Within HSE06-D3//r2SCAN+rVV10, pyridine adsorbed on diamond(100)-(2×1), with one H on each dimer atom (molecular adsorbate, areal density 0.99 nm⁻²) (remark: not checked against measurements) is found to have a binding energy to the surface (negative if bound) of -0.42 eV.
Within optB88-vdW//rev-vdW-DF2, the BBr₃ adsorbate on Mo(111) (remark: the same calculation in rev-vdW-DF2 missed its lab check; some starts fell apart, so it may be short-lived) is found to have a ΔE_ads (negative for stable adsorption) of -3.09 eV and a formation energy relative to HBr(g), BH₃(g) and H₂(g) of -5.19 eV.
HBr on Si-CH₃-terminated α-cristobalite SiO₂(101) (4.9 Si-CH₃ per nm²) (molecular adsorbate, areal density 0.61 nm⁻²) was studied in r2SCAN+rVV10 (remark: not checked against measurements), where its binding energy to the surface (negative if bound) equals -0.30 eV.
Within rev-vdW-DF2//r2SCAN+rVV10, NH₂ on the hydroxylated (-111) facet of monoclinic-phase ZrO₂ bearing 4.5 bridging OH nm⁻² (molecular adsorbate, areal density 0.75 nm⁻²) (remark: not checked against measurements) is found to have a binding energy to the surface (negative if bound) of -1.07 eV.
Within optB88-vdW//rev-vdW-DF2, Rh(Me-amd)(CO)2 adsorbed on Si-terminated MnP-type RhSi(011) (axes b < a < c) (Me-amd: N,N'-dimethylacetamidinate) (remark: the same calculation in rev-vdW-DF2 missed its lab check; some starts fell apart, so it may be short-lived) is found to have a ΔE_ads (negative for stable adsorption) of -3.61 eV and a reaction energy of formation from solid rhodium and the gases CH₄, NH₃, H₂O and H₂ of 5.24 eV.
Within RPA+rSE@PBEsol//r2SCAN+rVV10, Hf(NMe2)4 adsorbed on β-Si3N4(0001) with 6.0 OH and 6.0 NH per nm² (molecular adsorbate, areal density 0.67 nm⁻²) (remark: not checked against measurements; the surface is metastable, as it has a lower form; at best metastable, as a reacted form is lower in r2SCAN+rVV10) is found to have a binding energy to the surface (negative if bound) of -0.92 eV.
SiPh(OMe)3 adsorbed on hydroxylated α-Al2O3(0001), with 15.3 bridging OH per nm² (molecular adsorbate, areal density 0.73 nm⁻²) was studied in r2SCAN+rVV10 (remark: not checked against measurements), where its binding energy to the surface (negative if bound) equals -1.14 eV.
HfBr₄/RuO₂(110), clean surface (molecular adsorbate, areal density 0.85 nm⁻²) was studied in rev-vdW-DF2 (remark: the same calculation in r2SCAN+rVV10 missed its lab check; partly dissociated, with a bond stretched by over 18%; at best metastable, as a reacted form is lower in r2SCAN+rVV10), where its binding energy to the surface (negative if bound) equals -3.20 eV.
Within HSE06-D3//r2SCAN+rVV10, SiH₂Cl₂ adsorbed on the hydroxylated anatase TiO₂ (001) surface (4.7 terminal OH nm⁻²) (molecular adsorbate, areal density 0.78 nm⁻²) (remark: not checked against measurements; partly dissociated, with a bond stretched by over 18%; the real surface's reconstruction is left out) is found to have a binding energy to the surface (negative if bound) of -0.89 eV.
Within ωB97M-V//r2SCAN+rVV10, SiH₃(NiPr₂) on H-terminated 4H-SiC(0001), all top-layer Si dangling bonds capped by H (molecular adsorbate, areal density 1.02 nm⁻²) (remark: not checked against measurements) is found to have a binding energy to the surface (negative if bound) of -0.54 eV.
SiH3Cl adsorbed on bare Ge(100), with buckled dimers (p(2×2)) (coverage 0.78 per nm², intact) was studied in RPBE-D3//r2SCAN+rVV10 (remark: the same calculation in r2SCAN+rVV10 missed its lab check; at best metastable, as a reacted form is lower in r2SCAN+rVV10), where its binding energy to the surface (negative if bound) equals -0.31 eV.
RuO₄ on Al-terminated RuAl(100) with a preadsorbed CH₃ density of 2.8 × 10¹⁴ cm⁻² (periodic surface cell of 1.07 square nanometres) was studied in r2SCAN+rVV10//rev-vdW-DF2 (remark: the same calculation in rev-vdW-DF2 missed its lab check on clean surfaces; the surface itself rearranges), where its ΔE_ads (negative for stable adsorption) equals -8.42 eV and its coverage-induced change in adsorption energy from the clean surface (positive if weaker) equals -0.13 eV.
HF(ads) on freestanding ML-MoS₂ (molecular adsorbate, areal density 0.72 nm⁻²) was studied in RPA+rSE@PBEsol//r2SCAN+rVV10 (remark: not checked against measurements; probably bound too strongly, as single excitations are large), where its binding energy to the surface (negative if bound) equals -0.12 eV.
Within optB88-vdW//rev-vdW-DF2, HN(CH₃)₂ adsorbed on the Mo/N-terminated (001) surface of β-Mo₂N (remark: the same calculation in rev-vdW-DF2 missed its lab check) is found to have a ΔE_ads (negative for stable adsorption) of -1.57 eV and a formation energy relative to CH₄(g), NH₃(g) and H₂(g) of 0.31 eV.
Within RPBE-D3//r2SCAN+rVV10, GaMe3 adsorbed on Si(100)-(2×1), with one OH and one H on each dimer, and every OH on the same side of the row (coverage 0.85 per nm², intact) (remark: not checked against measurements) is found to have a binding energy to the surface (negative if bound) of -0.66 eV.
Within HSE06-D3//r2SCAN+rVV10, Si(nPr)(OMe)3 adsorbed on amorphous HfO2 with 6.7 OH per nm² (coverage 0.42 per nm², intact) (remark: not checked against measurements; one small patch, and a learned potential made the glass) is found to have a binding energy to the surface (negative if bound) of -1.61 eV.
BCl₃/InP(110), clean surface (molecular adsorbate, areal density 0.68 nm⁻²) was studied in r2SCAN+rVV10 (remark: this method missed its lab check), where its binding energy to the surface (negative if bound) equals -1.45 eV.
the cyclic adsorbate cyclo[CH₂CH₂CH₂CH₂CH₂CH₂] on a Cu(111) slab was studied in rev-vdW-DF2 (remark: this method missed its lab check), where its ΔE_ads (negative for stable adsorption) equals -0.50 eV and its energy of formation from CH₄(g) and H₂(g) equals 3.32 eV.
adsorbed SiO on Co/Si-terminated CoSi(100) was studied in r2SCAN+rVV10//rev-vdW-DF2 (remark: the same calculation in rev-vdW-DF2 missed its lab check; the slab's lower magnetic state isn't used), where its ΔE_ads (negative for stable adsorption) equals -3.04 eV and its formation energy relative to H₂O(g), SiH₄(g) and H₂(g) equals -1.29 eV.
(CH3)3CNH2 adsorbed on W(110) was studied in rev-vdW-DF2 (remark: this method missed its lab check), where its ΔE_ads (negative for stable adsorption) equals -1.41 eV and its formation energy relative to CH₄(g), NH₃(g) and H₂(g) equals 1.19 eV.
atomic F adsorbed on AlN(10-10), with one NH2 on each top Al and one H on each top N (coverage 1.08 per nm²) was studied in HSE06-D3//r2SCAN+rVV10 (remark: not checked against measurements), where its binding energy to the surface (negative if bound) equals -2.27 eV and its E(adsorbate/surface) − E(surface) − ½E(F₂) equals -1.50 eV.
Within optB88-vdW//rev-vdW-DF2, RuO3 adsorbed on Ru(0001) precovered with 7.9 CO per nm² (1.02 nm² cell) (remark: the same calculation in rev-vdW-DF2 missed its lab check on clean surfaces) is found to have a ΔE_ads (negative for stable adsorption) of -3.76 eV and a coverage-induced change in adsorption energy from the clean surface (positive if weaker) of 1.12 eV.
Within r2SCAN+rVV10//rev-vdW-DF2, Ni(CO)₄ adsorbed on the CH₃-precovered (5.3 nm⁻²), Al/Ni-terminated NiAl(110) surface (periodic surface cell of 0.94 square nanometres) (remark: the same calculation in rev-vdW-DF2 missed its lab check on clean surfaces; the layer rearranges into a lower form than its reference) is found to have a ΔE_ads (negative for stable adsorption) of -0.51 eV.
an adsorbed Cl atom on the Si-terminated tetragonal WSi₂(112) surface precovered with 14.5 Si atoms/nm² (periodic surface cell of 1.24 square nanometres) was studied in optB88-vdW//rev-vdW-DF2 (remark: the same calculation in rev-vdW-DF2 missed its lab check on clean surfaces; the surface itself rearranges; the search may have missed a lower arrangement of the layer), where its ΔE_ads (negative for stable adsorption) equals -3.98 eV and its coverage-induced change in adsorption energy from the clean surface (positive if weaker) equals -0.18 eV.
cyclo[C(CH₂CH₃)(SiH₃)CHCHCHCH]* on Co/Si-terminated CoSi₂(110) was studied in r2SCAN+rVV10//rev-vdW-DF2 (remark: the same calculation in rev-vdW-DF2 missed its lab check), where its ΔE_ads (negative for stable adsorption) equals -1.94 eV and its formation energy relative to CH₄(g), SiH₄(g) and H₂(g) equals 6.22 eV.
Within r2SCAN+rVV10//rev-vdW-DF2, atomic Br adsorbed on Mo/Si-terminated tetragonal MoSi2(110) (remark: the same calculation in rev-vdW-DF2 missed its lab check) is found to have a ΔE_ads (negative for stable adsorption) of -3.35 eV and an energy of formation from HBr(g) and H₂(g) of -1.66 eV.
atomic Cl adsorbed on GaN(0001), with three F for every four top Ga atoms (θ = 0.95 nm⁻²) was studied in HSE06-D3//r2SCAN+rVV10 (remark: not checked against measurements; the program warned about an electronic state; a self-trapped state could be lower; the gap nearly closes, so it's sensitive to the cell and method; the slab has an unscreened polarization field; a bond of the surface opens), where its binding energy to the surface (negative if bound) equals -0.96 eV and its E(adsorbate/surface) − E(surface) − ½E(Cl₂) equals 0.36 eV.
Ru(CO)4 adsorbed on Ru/Si-terminated CsCl-type RuSi(110) precovered with 10.3 H per nm² (periodic surface cell of 0.97 square nanometres) was studied in r2SCAN+rVV10//rev-vdW-DF2 (remark: the same calculation in rev-vdW-DF2 missed its lab check on clean surfaces; the layer rearranges into a higher form than its reference, and a lower one may exist; it may split as it lands), where its ΔE_ads (negative for stable adsorption) equals -3.45 eV and its coverage-induced change in adsorption energy from the clean surface (positive if weaker) equals 0.24 eV.
adsorbed AlHCl₂ on Al/Sc-terminated Al₃Sc(111) was studied in RPBE//rev-vdW-DF2 (remark: the same calculation in rev-vdW-DF2 missed its lab check), where its ΔE_ads (negative for stable adsorption) equals -1.04 eV and its formation energy referenced to solid Al and gas-phase HCl and H₂ equals -2.66 eV.
Within rev-vdW-DF2, CF₄ on an otherwise clean Rh(111) surface (molecular adsorbate, areal density 1.01 nm⁻²) (remark: the same calculation in r2SCAN+rVV10 missed its lab check) is found to have a binding energy to the surface (negative if bound) of -0.16 eV.
Within rev-vdW-DF2, CH3 adsorbed on Al-terminated θ-CuAl2(001) precovered with 10.9 O per nm² (1.46 nm² cell) (remark: this method missed its lab check on clean surfaces; the surface itself rearranges; an adsorbed state may be short-lived; the layer has a lower arrangement that the search missed; may include a further rebuilding of the surface) is found to have a ΔE_ads (negative for stable adsorption) of -2.75 eV and a coverage-induced change in adsorption energy from the clean surface (positive if weaker) of -0.48 eV.